We ran PET-OMat-S (machine-learned potential) on rock-salt ZnTe in #225 and found that its relative energy vs. the wurtzite polymorph is 296.6 meV atom⁻¹.